Computed values

## titanium niobium cobalt germanide (Ti<sub>2</sub>NbCo<sub>4</sub>Ge<sub>4</sub>) (space group Immm)
DFT (r2SCAN) results
V/N: 13.5 Å3/atom

## double perovskite Ba<sub>2</sub>MnMoO<sub>6</sub> (space group Fm-3m)
HSEsol results
net magnetic moment μ: 0.50 μ_B/atom

## Sc5PdAl4 (space group P4/mmm), on the lattice of Sc5PdGa4
DFT (r2SCAN) results
polycrystalline shear modulus in the Voigt-Reuss-Hill approximation: 43.53 GPa
polycrystalline Young's modulus (Hill): 113.4 GPa
elastic constant C<sub>11</sub>: 116.3 GPa
elastic constant C<sub>12</sub>: 91.18 GPa
elastic constant C<sub>13</sub>: 81.78 GPa
elastic constant C<sub>33</sub>: 118.5 GPa

## La<sub>2</sub>Ni<sub>2</sub>SnSiP<sub>2</sub> (space group P4mm)
WC results
V/N: 20.4 Å3/atom

## sodium chromium selenide (NaCrSe<sub>2</sub>) (space group R-3m)
OFR2 results
formation energy per atom: -0.95 eV atom⁻¹

## Fe4Pd4Ni (space group I4/mmm)
optB86b-vdW results
net magnetic moment μ: 1.46 μ_B/atom

## Ag2MgGeS2Se2 (space group Fmm2)
hybrid DFT (HSE06) results
formation energy per atom: -0.59 eV atom⁻¹

## CsRbOsO4 (space group I-4)
CHGNet 0.3.0+D3(BJ) (machine-learned potential) results
V/N: 27.4 Å3/atom